Sr2AlSbSe5 [#36] by r2SCAN+rVV10 -> spontaneous polarisation 24.1 μC/cm², switching barrier upper bound 169 meV/atom, polar well depth upper bound 146 meV/atom, ideal switching field upper bound 109 MV/cm, non-polar reference's energy above the crystal 146 meV/atom